First-principles data

Compound	System	Functional	Average Z*$_{Born}$(Ce) [e]	Average Z*$_{Born}$(Zr) [e]	Average Z*$_{Born}$(O) [e]
Ce-substituted Pca2₁ ZrO$_2$, 6.25% of cation sites	(001) film, +1% biaxial strain, one Zr$_{30}$Ce$_2$O$_{64}$ SQS	r2SCAN+rVV10	5.53	5.40	-2.71